Simulation summary

Formula & Case & Theory & Remark & Infrared intensity (per cell, field normal to the surface) [km/mol] \\
\hline
adsorbate-free Si(001)-(2x1) & band of the antisymmetric Si-Cl stretch of Cl bonded to Si (one mode per cell) at the reacting site after the step SiCl2(g) → SiCl2* (at the two atoms of one dimer (bare Si and bare Si)), slab model with a cell area of 2.4 nm² & rev-vdW-DF2 & not checked against measurements; the product may have lower forms & 0.0 \\